Compound & Case & Theory & Ground-state partial charge on Ir from Bader analysis [e] & Bader charge on core-ionised Ir, counting the hole's positive charge [e] \\
\hline
(2×2)-O_fcc/Ir(111) at θ_O = 0.25 & surface Ir atom (bonded to 9 Ir, and to N of the adsorbate; 1.1 Å below the adsorbate-free surface's top heavy atom) beside intact adsorbed HNEtMe, coverage = 0.98/nm2 & r2SCAN on r2SCAN+rVV10 geometries & 0.12 & -0.04 \\